Computed values

With transition-state theory on ωB97M-V//r2SCAN+rVV10, we obtain for the reaction O-H* + HfCp(NMe2)3 → O-Hf(C5H5)(NMe2)2* + HNMe2 (HfCp(NMe2)3 = (cyclopentadienyl)tris(dimethylamido)hafnium) at a full inhibitor layer of pyrrole (bound by pyrrole + OH* → C4H4N* + H2O; 3.3 per nm²) on amorphous HfO<sub>2</sub> surface with an OH density of 6.7 nm⁻² (at a gas pressure of 10 Pa, in a 1.19 nm² simulation cell) (remark: not checked against measurements; a surface atom is drawn up, over an unknown barrier; one patch of a glass that a learned potential made; other bonds change too; with estimated vibrations) a log10 of the site-normalised net rate (s⁻¹) at 150 °C, parallel reactions not considered of -16.7, a log10 of the site-normalised net rate (s⁻¹) at 250 °C, parallel reactions not considered of -14.9 and a log10 of the site-normalised net rate (s⁻¹) at 350 °C, parallel reactions not considered of -13.7. With transition-state theory on optB88-vdW//r2SCAN+rVV10, we obtain for the reaction Ru(cymene)(chd) → Ru(chd)* + cymene* (Ru(cymene)(chd) = (1,3-cyclohexadiene)(p-cymene)ruthenium) on bare C54-TiSi2(001) (1.57 nm² cell, gas at 10 Pa) (remark: r2SCAN+rVV10 missed its lab check on sticking probabilities; a by-product's leaving isn't counted; a higher saddle may lie on the way; a lower path may exist; its electronic state is in doubt; other bonds change too; the adsorbed molecule has a nearly broken bond; the product can fall back, so it assumes a further step that takes 1 s; the saddle covers only part of the step; the saddle may be that of another motion; the slab has a lower form; with estimated vibrations) a log10 of the site-normalised net rate (s⁻¹) at 150 °C, parallel reactions not considered of 4.1, a log10 of the site-normalised net rate (s⁻¹) at 250 °C, parallel reactions not considered of 4.1, a log10 of the site-normalised net rate (s⁻¹) at 350 °C, parallel reactions not considered of 4.1 and a log10 of the site-normalised net rate (s⁻¹) at 450 °C, parallel reactions not considered of 4.0. With transition-state theory on rev-vdW-DF2//r2SCAN+rVV10, we obtain for the reaction MoCp2H2 → MoH2(C5H5)* + C5H5* (MoCp2H2 = bis(cyclopentadienyl)dihydridomolybdenum) at a full inhibitor layer of acetic acid (bound by AcOH → C2H3O2* + ½ H2; 5.6 per nm²) on bare TiN(100) slab (at a gas pressure of 10 Pa, in a 1.78 nm² simulation cell) (remark: not checked against measurements; from a constrained structure, not a true saddle; the final products' energy is unknown; with estimated vibrations) a log10 of the site-normalised net rate (s⁻¹) at 150 °C, parallel reactions not considered of -54.8, a log10 of the site-normalised net rate (s⁻¹) at 250 °C, parallel reactions not considered of -44.5 and a log10 of the site-normalised net rate (s⁻¹) at 350 °C, parallel reactions not considered of -37.5. With transition-state theory on r2SCAN+rVV10, we obtain for the reaction Al(iBu)3 → C12H26Al* + H* (by C-H scission; Al(iBu)3 = triisobutylaluminium) on bare Ru(0001) (1.57 nm² cell, gas at 10 Pa) (remark: this method missed its lab check on sticking probabilities; a lower path may exist; with estimated vibrations) a log10 of the site-normalised net rate (s⁻¹) at 150 °C, parallel reactions not considered of 4.3, a log10 of the site-normalised net rate (s⁻¹) at 250 °C, parallel reactions not considered of 4.2, a log10 of the site-normalised net rate (s⁻¹) at 350 °C, parallel reactions not considered of 4.2 and a log10 of the site-normalised net rate (s⁻¹) at 450 °C, parallel reactions not considered of 4.1.